Calculated properties

## Ag5PS4Cl2 (Amm2)
r²SCAN results
remark: doubtful
hole effective mass m_h* harmonically averaged over directions: 1.352 m₀

## Al3In3PAs5 (Cm), ε = -4.5% along [001], all other strain components zero
LDA results
hole effective mass m_h* harmonically averaged over directions: 0.147 m₀